formula; symmetry; functional; electrical resistivity due to phonon scattering at 300 K in the direction of highest conductivity, calculated with r²SCAN [uOhm cm]; ρ_max/ρ_min over crystal directions in r2SCAN; phonon-limited resistivity at 77 K from the Ziman formula (r2SCAN) [uOhm cm]; temperature coefficient of the phonon-limited resistivity at 300 K in r2SCAN [% per K]; Drude relaxation time at 300 K (r2SCAN) [fs]; plasma energy ħω_p (r2SCAN) [eV]
TiRh3; No. 221; DFT-r2SCAN; 12.04; 1.00; 1.55; 0.371; 10.6; 6.20
Hf2V2C3; No. 12; DFT-r2SCAN; 20.60; 1.95; 2.05; 0.465; 17.9; 3.33